Within r²SCAN, UCoC2 (space group P4/nmm) is found to have an average volume per atom of 11.0 Å^3/atom. ZnGeTe2 (space group P3m1) was studied in r²SCAN, where its average volume per atom equals 28.6 Å^3/atom.